Formula & Symmetry & Theory & Formation energy [eV/atom] \\
\hline
Mn$_2$Fe$_2$SiP & P2$_1$/m & r2SCAN & -0.4 \\
LaPt$_2$Si$_2$ & I4/mmm & r2SCAN & -1.2 \\
BiGeTe$_3$ & R-3 & r2SCAN+rVV10 & -0.2 \\
Li$_2$GaAlS$_4$ & I-4 & PBE & -1.2 \\
Ta$_2$Ir$_7$B & Cm & PBE & -0.6 \\
K2CuAuBr6 & P21/c & r2SCAN+rVV10 & -1.0 \\
Ba$_2$AgWO$_6$ & I4/m & r2SCAN & -2.4 \\
Tl$_3$CoCl$_6$ & R-3 & r2SCAN+U & -1.0 \\
Ni$_3$Bi$_2$S$_2$ & C2/m & r2SCAN & -0.3 \\
VMoN$_2$ & P6$_3$/mmc & r2SCAN & -0.9 \\
CeIr$_3$B & Pm-3m & PBE & -0.6 \\
rhodium hexafluoride & R-3 & r2SCAN & -1.4 \\
copper silver selenide & Cmcm & r2SCAN+rVV10 & 0.0 \\
RbLiMgO$_2$ & C2/m & r2SCAN & -2.1 \\
KSiBO$_4$ & R3 & r2SCAN & -2.7 \\
PuPtAu & Imma & PBE & -0.6 \\
GdIrAgH$_6$ & F-43m & r2SCAN & -0.3 \\
NiBe$_5$ & F-43m & r2SCAN & -0.2 \\
MgSn(BO$_3$)$_2$ & R-3 & HSE06 & -2.4 \\
Cu2B2SeS3 & P2221 & r2SCAN & -0.4 \\
NaAuCl$_2$ & I4/mcm & r2SCAN & -1.1 \\
Ra$_2$BaPoO$_6$ & C2/m & HSE06 & -2.0 \\
CsIr2GeSb & I4mm & r2SCAN & -0.4 \\
Sc$_2$TcO$_5$ & Cmcm & r2SCAN & -3.0 \\
iron dioxide & R-3 & r2SCAN+U & -1.1 \\
SmMnCoSi2 & I-4m2 & PBEsol & -0.7 \\
K3Li2Be6F17 & R3 & r2SCAN+rVV10 & -3.4 \\
CdGaF$_5$ & Immm & r2SCAN & -2.7 \\
Li6AgCl8 & Fm-3m & r2SCAN & -1.7 \\
CdInGaTe$_4$ & I-4 & HSE06+D3 & -0.4 \\
ScGaN$_2$ & P3m1 & r2SCAN & -1.2 \\
rock-salt yttrium monosulfide & Fm-3m & r2SCAN+D4 & -2.3 \\